DFT results

Crystal  System  Functional  Remark  Interatomic Re-Br distance in the activated complex (bond made by the reaction) [Å]  Re–Br distance at the saddle point, shorter of two bonds broken by the reaction [Å]  r‡(Re-Br), longer of two cleaved bonds [Å]  Lower bound on the imaginary frequency of the transition state [1/cm]
Re(0001) with 3.8 Br per nm² on its terrace  etch step *ReBr2 + *Br → ReBr3(g) (the Re is an adatom, and takes Br from the terrace), 1.05 nm² cell  r2SCAN+rVV10  other bonds change too  3.00  3.12  4.08  60